[r2SCAN+rVV10] C15H15AsMoO3Si (P-1): CBM effective mass = 12.00 m_e
[r²SCAN] Pu3AlCs2O12 (R-3m, rhombohedral): CBM effective mass = 4.80 m_e
[r2SCAN+rVV10] C28H26Si2 (P-1, triclinic): CBM effective mass = 3.80 m_e
[r²SCAN] Sn2Ca3Sr (Pmc21, orthorhombic): CBM effective mass = 0.27 m_e